DFT results

With DFT-r2SCAN, we obtain for MoMg3P4 (Pmn21, No. 31) a lowest optical phonon frequency at Γ (imaginary shown as negative) of 62.45 1/cm.